Computed values

r2SCAN predicts that wurtzite AlN with B on 8.33% of the cation sites, with the dopants filling adjacent basal planes in turn (stress-free, Al44B4N48 cell) (remark: the same calculation in r2SCAN+rVV10 missed its lab check) has an in-plane optical dielectric constant (perpendicular to c) of 4.27 and a high-frequency relative permittivity ε_∞ along c of 4.42.
r2SCAN+rVV10 predicts that the reaction Si-O + NH3 → Si-NH2 + H-O of one molecule with one Si-O bond in amorphous SiOC (9 at.% C, no H, modeled as Si42C10O64) (at one 1.68 Å bond picked for a low transition state and for a low product, with the attacked Si bonded to 3 O and 1 C, and the leaving O to 2 Si at an angle of 125° to the bond, at the transition state) (remark: the glass is a bond-switching model) has an imaginary frequency ω_i of the unstable mode in an otherwise rigid glass of 132 cm-1, a r(Si_attacked–O_leaving) of 2.51 angstrom, a Si–N distance (attacked atom to the molecule's N) of 1.85 angstrom, a distance between the attacking molecule's nitrogen and the transferring hydrogen of 1.07 angstrom and a distance of the transferred hydrogen atom from the leaving oxygen atom of 1.57 angstrom.
RPBE gives an As_2O≡Ga• centre near the interface of Al2O3 on cation-terminated In0.5Ga0.5As(001) (0.5 Å into the In0.5Ga0.5As from interface 2, the lower cation-terminated (001) face of In0.5Ga0.5As against Al2O3, total charge 0, reaction: among the atoms of Ga• + HF, a step that breaks In-As, In-F, Al-O and O-H and forms Ga-F, In-H and Al-F) (remark: one path at one site in one model; not checked against measurements) a reaction energy ΔE_r with non-interacting reactants and non-interacting products of 1.00 eV.
rev-vdW-DF2 gives a bilayer of α-In2Se3-type Ga2Se3 (fourfold side up) on α-In2Se3-type Ga2Se3 (fourfold side down) in AbBcA BcAaB stacking (stacking notation starts at the bottom, capitals mark anions) (remark: not checked against measurements) an E_VBM − E_vac (top side) of -5.046 eV and an E_CBM − E_vac (top side) of -4.347 eV.
RPBE//rev-vdW-DF2 gives TiCl4 adsorbed on the N/Ti-terminated TiN(100) surface (remark: the same calculation in rev-vdW-DF2 missed its lab check) an E_ads (negative if bound) of -2.08 eV and an energy of formation from Ti(s), HCl(g) and H2(g) of -6.75 eV.
LDA gives a 4-monolayer-thick WS2 film stacked AbA/BcB/CbC/BaB from bottom to top (stacking notation starts at the bottom, capitals mark anions) (remark: not checked against measurements) an out-of-plane distance between the interfacial atomic planes of layers 1 and 2 from the bottom of 2.937 angstrom, an out-of-plane distance between the interfacial atomic planes of layers 2 and 3 from the bottom of 2.946 angstrom and an out-of-plane distance between the interfacial atomic planes of layers 3 and 4 from the bottom of 2.939 angstrom.
rev-vdW-DF2//r2SCAN+rVV10 gives the reaction MoF6 → MoF5* + F* (dissociative adsorption) on adsorbate-free Co(0001) (0.84 nm² simulation cell) (remark: r2SCAN+rVV10 missed its lab check on barriers; a higher saddle may lie on the way; the saddle covers only a later part of the step) an activation barrier from the start of the path of -0.09 eV, a ΔE‡ measured from the infinitely separated reactants of -1.00 eV, a reverse barrier of 0.28 eV and an overall reaction barrier, maximum energy rise from any state to a subsequent state of 0.30 eV.
optB88-vdW//rev-vdW-DF2 gives the surface reaction Al(CH3)3* + RhCl(CO)2* ⟶ Al(CH3)3Cl* + Rh(CO)2* on the Al/Rh-terminated RhAl(110) slab (remark: this method puts whole depositions too far uphill; a pose with a barely broken bond is lower) a reaction energy E_rxn, non-interacting separate adsorbates of -0.24 eV.
r2SCAN+rVV10//rev-vdW-DF2 predicts that the Cl-transfer step from adsorbed AlHCl to the W(110) surface, AlHCl* → AlH* + Cl* (remark: the same calculation in rev-vdW-DF2 missed its lab check) has a forward barrier E_a,fwd, referenced to the adsorbed reactant of 0.60 eV.
HSE06 ΔSCF on r2SCAN geometries predicts that an O atom (of a hydroxyl; neighbours In at 2.13 Å (which has 6 O), In at 2.18 Å (6 O), In at 2.25 Å (6 O); H at 0.975 Å; 0.98 Å from the defect) at interstitial H (charge +1; as a hydroxyl; nearest metals In at 2.4 Å, In at 2.5 Å, In at 2.6 Å, Ga at 3.1 Å and In at 3.1 Å) in amorphous phase of In-Ga-Zn-O with 3:1:1 cation stoichiometry (remark: a learned potential made the glass; without the cell's charged background, about 0.2 eV higher per unit of positive charge) has an O 1s core-level binding energy shift relative to the O average in the defect-free film of 2.05 eV.
RPBE//rev-vdW-DF2 predicts that the elementary step CH3NHC* → CH2NHC* + H* on the Ni-terminated (100) surface of δ-Ni2Si (axes b < a < c) has a forward barrier E_a,fwd, referenced to the adsorbed reactant of 1.02 eV.
HSE06 on r2SCAN geometries gives a Zn atom (bonded to 5 O; to 4 O without the defect; 2.75 Å from the defect) at interstitial H (charge +1; as a hydroxyl; nearest metals In at 2.5 Å, Ga at 2.6 Å, Ga at 2.7 Å, Zn at 2.7 Å and In at 3.0 Å) in amorphous form of InGaZnO4 (remark: such values missed their lab check; a learned potential made the glass) a ⁶⁷Zn quadrupole coupling constant (C_Q) of 21.8 MHz.